Computed values

Crystal & Space group & Method & Result \\
\hline
K₆PtF₁₂ & R3̄ & DFT-r2SCAN & volume 18.9 Å^3/atom \\
Y₃Sc & P6₃/mmc & DFT-r2SCAN & net magnetization 0.69 μB per atom \\
Sc8IrIn3 & P63mc & DFT-r2SCAN & number of electrons in occupied 3d states per Sc atom 1.8; mean energy of the filled scandium 3d states measured from the Fermi level -1.48 eV; number of electrons in occupied 5d states per Ir atom 8.0; mean energy of the filled iridium 5d states measured from the Fermi level -2.97 eV; number of electrons in occupied 5s states per In atom 1.3; mean energy of the filled indium 5s states measured from the Fermi level -5.94 eV \\
BaCu₄Ga₄ & I4/m & DFT-r2SCAN & number of electrons in occupied 4p states per Ga atom 2.6; mean energy of the filled gallium 4p states measured from the Fermi level -3.71 eV \\
La4Ni2Ru & I-42d & DFT-r2SCAN & compression modulus 51 GPa \\
Rb3CdFe2F9 & C2 & r²SCAN+U & volume 15.4 Å^3/atom \\
Pb₃SnTe₄ & Pm3̄m & r²SCAN+rVV10 & average QTAIM atomic volume of Pb 27.3 Å3; average QTAIM atomic volume of Sn 27.1 Å3; average QTAIM atomic volume of Te 39.9 Å3 \\
perovskite KZnF₃ & - & r²SCAN shifted to the HSE06 gap & energy at which direct absorption first reaches 10 per micrometre 8.27 eV; direct optical absorption coefficient α at λ = 589 nm 0.00 per μm; photovoltaic efficiency limit of a 0.5 μm film from direct optical transitions 0.0 % \\
LaAgSi & P6₃/mmc & DFT-r2SCAN & number of electrons in occupied 3p states per Si atom 3.3; mean energy of the filled silicon 3p states measured from the Fermi level -2.06 eV \\
LaV(PO₄)₂ & C2/m & r²SCAN+U & D_calc 4.09 g/cm3 \\
Na₃Nd₂HoSe₆ & C2/m & r²SCAN+rVV10 shifted to the HSE06 gap & refractive index n (λ → ∞) 2.39; clamped-ion dielectric permittivity ε(∞) 5.69; refractive index at 589 nm 2.56; Δn (long-wavelength limit) 0.138; double refraction for 589 nm light 0.188; energy at which direct absorption first reaches 1 per micrometre 3.36 eV \\
Y₅MgRu₄ & P4/mmm & DFT-r2SCAN & average QTAIM charge of Y 1.44 e; average QTAIM charge of Mg -0.33 e; average QTAIM charge of Ru -1.72 e \\
SrPt₂SnSb & P2₁/m & DFT-r2SCAN & dNN(Pt–Sb) 2.65 Å; dNN(Pt–Sn) 2.69 Å; dNN(Sr–Pt) 3.23 Å \\
BaHfS₃ & C2/m & r²SCAN+rVV10 & electron DOS effective mass 0.34 m₀; effective density of states in the conduction band at 300 K 4.9e+18 cm⁻³; gap to the next-higher conduction band 1.60 eV; effective mass of holes 0.74 m₀; mdh* 2.2 m₀; NV (300 K) 8e+19 cm⁻³ \\
ZrIr4Zn2Sn & P4/mmm & DFT-r2SCAN & density of states at the Fermi level with spin-orbit coupling 0.24 per eV per atom \\
Ca2Zn4In3Al & P-4m2 & DFT-r2SCAN & Re εr at 633 nm wavelength -0.51; imaginary dielectric function ε2(633 nm) 28 \\